Computed values

monoclinic Ti3O5 (Cc)
functional: r2SCAN+U
shear modulus: 76 GPa
Young's modulus: 202 GPa

CsCe(BO3)(CO3) (Cc)
functional: r2SCAN+rVV10
formation energy: -2.53 eV/atom

trigonal NiAlSb (P3m1)
functional: r2SCAN+rVV10
magnetic moment: 0.00 μB/atom

tetragonal CoBe2Si (I-4m2)
functional: r2SCAN meta-GGA
bulk modulus: 188 GPa

hexagonal TiMo3B8 (P6/mmm)
functional: r2SCAN meta-GGA
shear modulus: 176 GPa
Young's modulus: 442 GPa

orthorhombic Cu3ScO3 (Pnna)
functional: r2SCAN meta-GGA
formation energy: -1.65 eV/atom

tetragonal Ti5Co2GaC5 (P4/mmm)
functional: r2SCAN meta-GGA
volume: 10.6 Å³/atom

triclinic AlPO4 (P-1)
functional: HSE06 hybrid DFT
calculated least direct gap: 6.58 eV

orthorhombic Ca2PbTe3 (Immm)
functional: r2SCAN+rVV10
bulk modulus: 43 GPa

HgIn2GeAs4 (Pmn21)
functional: r2SCAN meta-GGA
bulk modulus: 59 GPa

WMn2B2 (Cmmm)
functional: r2SCAN meta-GGA
density: 10.70 g/cm³
energy above competing phases: 59 meV/atom
cohesive energy: 5.71 eV/atom
states at Fermi level: 0.44 per eV per atom

Ge2MoO7 (P21)
functional: r2SCAN+rVV10
magnetic moment: 0.00 μB/atom